| Compound | System | Theory | Remark | Log10 of the equilibrium fractional coverage by the intact molecule, ignoring reactions (250 °C) |
|---|---|---|---|---|
| amorphous SiO2 surface with an OH density of 4.1 nm⁻² | tricarbonyl(trimethylenemethane)ruthenium adsorbed on a full inhibitor layer of butylphosphonic acid (bound by BuPO3H2 + OH* → PC4H10O3* + H2O; 3.4 per nm²), less one molecule per cell,, 1.45 nm² slab cell, gas phase at 10 Pa | transition-state theory on ωB97M-V//r2SCAN+rVV10 | not checked against measurements; one patch of a glass that a learned potential made; the slab has a lower form; with estimated vibrations | -6.7 |
| amorphous Si3N4 surface with 4.3 NH2 nm⁻² and 4.3 NH nm⁻² | aniline adsorbed, 1.16 nm² slab cell, gas phase at 10 Pa | transition-state theory on HSE06-D3(BJ)//r2SCAN+rVV10 | not checked against measurements; one patch of a glass that a learned potential made; the reference surface relaxed to a lower form; the slab has a lower form | -4.4 |
| amorphous HfO2 surface with an OH density of 6.7 nm⁻² | (1-ethyl-1,4-cyclohexadiene)(ethylbenzene)ruthenium adsorbed, 1.19 nm² slab cell, gas phase at 10 Pa | transition-state theory on rev-vdW-DF2//r2SCAN+rVV10 | not checked against measurements; crowded by its periodic images; one patch of a glass that a learned potential made | -4.8 |
| clean Ru(0001) surface | octylphosphonic acid adsorbed, 1.57 nm² slab cell, gas phase at 10 Pa | transition-state theory on rev-vdW-DF2//r2SCAN+rVV10 | this method missed its lab check on desorption; crowded by its periodic images | 0.0 |
| clean W(110) surface | methoxo(methyl)bis(methylcyclopentadienyl)hafnium adsorbed on a full inhibitor layer of aniline (bound by aniline → C6H6N* + ½ H2; 2.0 per nm²), 1.48 nm² slab cell, gas phase at 10 Pa | transition-state theory on rev-vdW-DF2//r2SCAN+rVV10 | not checked against measurements; with estimated vibrations | -6.8 |
| amorphous Al2O3 surface with an OH density of 7.2 nm⁻² | Mo(CO)6 adsorbed on a full inhibitor layer of 1-octanethiol (bound by OctSH + OH* → C8H17S* + H2O; 4.5 per nm²), less one molecule per cell,, 1.11 nm² slab cell, gas phase at 10 Pa | transition-state theory on rev-vdW-DF2//r2SCAN+rVV10 | not checked against measurements; one patch of a glass that a learned potential made; the slab has a lower form; with estimated vibrations | -9.6 |
| bare Cu(111) | tetrakis(dimethylamido)hafnium adsorbed on a full inhibitor layer of benzotriazole (bound by benzotriazole → C6H4N3* + ½ H2; 4.7 per nm²), less one molecule per cell,, 1.48 nm² cell, gas at 10 Pa | transition-state theory on rev-vdW-DF2//r2SCAN+rVV10 | not checked against measurements; with estimated vibrations | -10.9 |